DFT results

| crystal | space group | method | magnetization M [μB per atom] |
|---|---|---|---|
| TiSe5 | Cmcm, No. 63 | DFT (r2SCAN) | 0.00 |
| scheelite-type CaMoO4 | I41/a, No. 88 | r2SCAN+rVV10 | 0.00 |